First-principles data

Q: What does GGA-PBEsol give for Rh substituting for Be in wurtzite BeO (P63mc) (1 in 18)?
A: The total magnetic moment per cell is 3 Bohr magnetons.

Q: What does GGA-PBEsol give for a substitutional H impurity at the O site (H_O) in zircon GdVO4 (site fraction 1/24)?
A: The total magnetic moment per cell is 42.93 Bohr magnetons and the largest on-site spin moment is 6.882 Bohr magnetons.